First-principles data

| Crystal | Symmetry | System | Method | Result |
|---|---|---|---|---|
| ordered YAgHf0.5Zr0.5S4 | C2/m | - | MACE-MPA-0 (machine-learned potential) | E_f -1.4 eV per atom |
| IrHfLiGe | F-43m | - | MACE-MPA-0 (machine-learned potential) | lowest zone-center optical phonon frequency (negative if imaginary) 144.3 cm⁻¹ |
| ordered Cd0.4Mg0.6S0.6Se0.4 | Imm2 | +1.6% (010) biaxial strain, out-of-plane dimension fixed | BEEF-vdW | calculated band gap 1.9 eV |
| PtHf2S6 | P-3m1 | - | HSE06+D3(BJ) | electron band mass 0.53 m₀ |
| NiCr3 | Cmmm | - | DFT-HSE06 | volume 11 Å3/atom |
| C3Se8 | P-1 | under 2 GPa pressure | HSE06+D3(BJ) | calculated smallest valence-to-conduction band gap at the same k-point 1.961 eV |
| BiFeCu | P4/nmm | [001] axis strained uniaxially by -0.8% | DFT-HSE06 | calculated band gap 0.0 eV |
| Rh2ScYbTe2 | P-4m2 | +1% (001) biaxial strain, out-of-plane dimension fixed | DFT-r2SCAN | average nearest-neighbour interatomic distance 2.753 Å; shortest bond length from Rh to its first coordination sphere 2.702 Å; largest Rh–ligand distance in the first coordination shell 2.856 Å |
| As4S3 | R-3m | - | HSE12 | calculated band gap 0.5 eV |
| Zn3Pt5 | Pbam | lattice fixed to that of Pt5Al3 | BEEF-vdW | density of states N(E) averaged over approximately EF ± 0.4 eV 0.553 states/eV per atom |
| ordered Cs0.25K0.25Na0.5ZnP | I4mm | - | DFT-r2SCAN | E_f -0.5 eV per atom |
| lead-tin yellow type I (Pb2SnO4) | I4/mmm | under 12 GPa pressure | DFT-PBEsol | calculated band gap 2.0 eV |
| ordered MoReS3.5Se0.5 | P3m1 | under 1.5 GPa pressure | LDA (VWN) | density of states N(E) averaged over approximately EF ± 0.4 eV 0.520 states/eV per atom |
| Hg6MgTe7 | R3m | - | DFT-PBEsol | volume 34 Å3/atom |
| Sn6H12N3OP | R3m | - | MS1 | calculated smallest valence-to-conduction band gap at the same k-point 2.678 eV |
| ordered ZrS1.5Se0.25Te0.25 | P3m1 | - | DFT (LDA) | density of states N(E) averaged over approximately EF ± 0.4 eV 0.236 states/eV per atom |